Computed values

With DFT-r2SCAN, we obtain for the hexagonal Y3NiZn2Al3(10-10) surface (No. 189) (18.0 Å thick film) a mean distance to the nearest neighbour of 2.692 Å, a distance between the film's outermost nuclei of 16.75 Å and a shortest distance between two atoms of 2.593 Å.